Calculated properties

the reaction IrCl* → Ir* + Cl* on Ir(111) precovered with 16.5 Si per nm², 1.03 nm² cell
functional: rev-vdW-DF2
remark: this method puts whole depositions too far uphill; the surface itself rearranges; the layer rearranges into a lower form than its reference; an adsorbed state may be short-lived; the layer has a lower arrangement that the search missed; the layer is metastable
reaction energy relative to isolated adsorbed species, without coadsorbate interactions: -0.56 eV

W(110), with half a layer of O in threefold hollows (2×1), reaction aniline → NHPh* + H* (by N-H scission, with the H going to the surface's O), 1.13 nm² cell
functional: optB88-vdW//r²SCAN+rVV10
remark: not checked against measurements
E(adsorbed products) − E(separated reactants), with the surface annealed: -0.67 eV

SiClCH3(a) → SiCH3(a) + Cl(a) on the Si-terminated (112) face of the tetragonal polymorph of WSi2
functional: RPBE//rev-vdW-DF2
remark: not checked against measurements
reaction energy relative to isolated adsorbed species, without coadsorbate interactions: -0.39 eV

reaction MoCl2* + H* → MoCl* + HCl* on Mo/Si-terminated tetragonal MoSi2(110)
functional: RPBE//rev-vdW-DF2
remark: this method puts whole depositions too far uphill
reaction energy relative to isolated adsorbed species, without coadsorbate interactions: 1.45 eV

SiO2 (amorphous, ordinary density, from bond switching), reaction Si-O + NH3 → Si-NH2 + H-O of one molecule with one Si-O bond, at one 1.63 Å bond picked for a low transition state, with the attacked Si bonded to 4 O, and the leaving O to 2 Si at an angle of 133° to the bond
functional: r²SCAN on r²SCAN+rVV10 geometries
remark: the same calculation in r2SCAN+rVV10 missed its lab check on reaction energies; the glass is a bond-switching model
reaction energy ΔE referenced to the isolated molecule and the bare glass, negative if favorable: 0.17 eV

CO2(ads) → CO(ads) + O(ads) on Ru(0001) at an O precoverage of 9.8 nm⁻², 1.02 nm² cell
functional: optB88-vdW//rev-vdW-DF2
remark: not checked against measurements
reaction energy relative to isolated adsorbed species, without coadsorbate interactions: -0.37 eV

the reaction IrF6* + Al* → IrF5* + AlF* on Al/Ir-terminated IrAl(110)
functional: RPBE//rev-vdW-DF2
remark: this method puts whole depositions too far uphill; the surface itself rearranges
reaction energy relative to isolated adsorbed species, without coadsorbate interactions: -4.06 eV

decomposition of adsorbed Co(CH3N(CH2)CH2CH2N(CH3)CH3)Cl2 to adsorbed CoCl2 and CH3N(CH2)CH2CH2N(CH3)CH3 species on the Al/Co-terminated (110) surface of CoAl
functional: rev-vdW-DF2
remark: this method puts whole depositions too far uphill
reaction energy relative to isolated adsorbed species, without coadsorbate interactions: -0.09 eV

decomposition of surface-bound CHCHO to surface-bound C2H2 and oxygen adatom on Mo(111)
functional: RPBE//rev-vdW-DF2
remark: not checked against measurements
reaction energy relative to isolated adsorbed species, without coadsorbate interactions: -0.73 eV

reaction AlH2(N(CH3)2)* → AlH2* + N(CH3)2* on Al-terminated θ-CuAl2(001)
functional: RPBE//rev-vdW-DF2
remark: this method puts whole depositions too far uphill
reaction energy relative to isolated adsorbed species, without coadsorbate interactions: 0.43 eV

TiO2 (amorphous), reaction Ti-O + HF → Ti-F + H-O of one molecule with one Ti-O bond, at one 1.78 Å bond picked for a low transition state, with the attacked Ti bonded to 5 O, and the leaving O to 2 Ti at an angle of 131° to the bond
functional: PBE0-D3(BJ) on r²SCAN+rVV10 geometries
remark: the same calculation in r2SCAN+rVV10 missed its lab check on reaction energies; a learned potential made the glass; other bonds change too; the search is unsure in glasses with a metal; the attacked bond doesn't fully break; the energy may include a settling of the glass
reaction energy ΔE referenced to the isolated molecule and the bare glass, negative if favorable: -0.65 eV

the reaction Ti(cyclo[CCHCHCHCH])(N(CH3)2)3* → Ti(N(CH3)2)3* + cyclo[CCHCHCHCH]* on Al-terminated γ-TiAl(110)
functional: rev-vdW-DF2
remark: this method puts whole depositions too far uphill
reaction energy relative to isolated adsorbed species, without coadsorbate interactions: -0.61 eV

H-passivated Si(001)-(2×1) with +3.0% biaxial in-plane strain, reaction H* + H* → H2(g) (recombinative desorption) at neighbouring atoms of two dimers in one row (Si-H and Si-H), 2.51 nm² cell
functional: HSE06-D3(BJ)//r²SCAN+rVV10
remark: not checked against measurements
reaction energy including product desorption: 2.28 eV
reaction energy to the adsorbed products, before desorption: 2.21 eV
E_des of the gaseous product: 0.07 eV

elementary step HI* + O* → OH* + I* on Al3Sc(111) with mixed Al/Sc termination
functional: rev-vdW-DF2
remark: not checked against measurements
reaction energy relative to isolated adsorbed species, without coadsorbate interactions: -0.71 eV

Si(001)-(2×1):H surface with SB steps of the nonrebonded type, bare only at the reaction site, reaction CH3* + H* → CH4(g) (recombinative desorption) at two neighbouring atoms of a step's edge (Si-CH3 and Ge-H), 4.73 nm² cell
functional: rev-vdW-DF2//r²SCAN+rVV10
remark: not checked against measurements; a state with two lone dangling bonds may have a lower, spin-polarized form; its electronic state is in doubt
reaction energy including product desorption: 1.64 eV
reaction energy to the adsorbed products, before desorption: 1.50 eV
E_des of the gaseous product: 0.14 eV

elementary step *SiI3N(C(CH3)(NCH(CH3)2))(CH(CH3)2) → *SiI3 + *iPr-amd on the Si termination of CoSi2(111), iPr-amd: N,N'-diisopropylacetamidinate
functional: optB88-vdW//rev-vdW-DF2
remark: not checked against measurements; a lower, chelated state may have been missed
reaction energy relative to isolated adsorbed species, without coadsorbate interactions: -1.69 eV

the reaction MoO(NH)Cl4* → MoO(HCl)NCl3* on Mo/N-terminated β-Mo2N(001)
functional: RPBE//rev-vdW-DF2
remark: this method puts whole depositions too far uphill
reaction energy relative to isolated adsorbed species, without coadsorbate interactions: 0.05 eV

reaction Rh(acac)(cod)* → Rh(cyclo[CCH2CH2CHCHCH2CH2CH])(acac)* + H* on Rh(211), acac: acetylacetonate, cod: 1,5-cyclooctadiene
functional: optB88-vdW//rev-vdW-DF2
remark: this method puts whole depositions too far uphill
reaction energy relative to isolated adsorbed species, without coadsorbate interactions: -0.76 eV

a-Ta2O5 (4.7 OH/nm²), reaction C5H13O2Si* + H* → C3H8 + C2H6O2Si* at a full inhibitor layer of trimethoxy(propyl)silane (bound by Si(nPr)(OMe)3 + H* → SiC5H13O2* + CH4O; 1.6 per nm²), 1.27 nm² cell
functional: ωB97M-V//r²SCAN+rVV10
remark: r2SCAN+rVV10 missed its lab check on layers' densities and losses; one patch of a glass that a learned potential made; the gaseous product is hardly bound there; the slab has a lower form
reaction energy excluding product desorption: 1.31 eV

reaction Ni(EtCp)2* → Ni(EtCp)* + (EtCp)* on Ni/Si-terminated NiSi(111)
functional: optB88-vdW//rev-vdW-DF2
remark: this method puts whole depositions too far uphill
reaction energy relative to isolated adsorbed species, without coadsorbate interactions: -2.74 eV

decomposition of surface-bound BH2 to surface-bound BH and hydrogen adatom on Co(0001)
functional: optB88-vdW//rev-vdW-DF2
remark: not checked against measurements
reaction energy relative to isolated adsorbed species, without coadsorbate interactions: -0.07 eV

reaction cyclo[CH(Si)CHCHCHCH]* → (Cp)* + Si* on Si-terminated Mo3Si(110)
functional: RPBE//rev-vdW-DF2
remark: not checked against measurements
reaction energy relative to isolated adsorbed species, without coadsorbate interactions: -0.07 eV

reaction chain-C6* → CCCCC* + C* on Si-terminated PtSi(011) (axes b < a < c), chain-C6: a chain of bare carbon atoms
functional: RPBE//rev-vdW-DF2
remark: not checked against measurements
reaction energy relative to isolated adsorbed species, without coadsorbate interactions: 1.93 eV

the reaction SiCl2F* → SiCl2* + F* on Ni-terminated δ-Ni2Si(100) (axes b < a < c)
functional: optB88-vdW//rev-vdW-DF2
remark: not checked against measurements
reaction energy relative to isolated adsorbed species, without coadsorbate interactions: 0.69 eV